Simulation summary

Within LDA (VWN), B1 magnesium sulphide is found to have a calculated smallest direct gap of 3.591 eV.